DFT results

crystal, space group, system, method, electron affinity [eV]
(11-20)-oriented Zn5SSe3Te surface, R3m, film 8.0 angstroms in thickness, HSE06 hybrid DFT, 3.38